Simulation summary

Within rMS-RPBEl, a neutral missing Hf atom (V_Hf) (site 1 of 3) in Hf5N6Y in C2/m (36 atoms per supercell) is found to have a density of electronic states g(E) within roughly 0.4 eV on either side of the Fermi level of 0.208 states/eV per atom.
Within r2SCAN, NiPt3Se8 in R-3m is found to have a density of electronic states g(E) within roughly 0.4 eV on either side of the Fermi level of 0.188 states/eV per atom.